HSE06 hybrid DFT predicts that Ga$_{4}$VO$_{8}$ in C2/m, no. 12 (remark: the magnetic order is undecided) has a total magnetic moment per atom of 0.08 Bohr magnetons per atom.

HSE06+D3 gives TlAg2GaSe4 in I-4 a total magnetic moment per atom of 0.00 Bohr magnetons per atom.

r2SCAN meta-GGA gives Ho$_{2}$Ru$_{3}$Ge$_{5}$ in Ibam, no. 72 (remark: 4f moments left out) a total magnetic moment per atom of 0.00 Bohr magnetons per atom.

DFT (PBEsol) predicts that TaFeGe in Pnma, no. 62 has a total magnetic moment per atom of 0.00 Bohr magnetons per atom.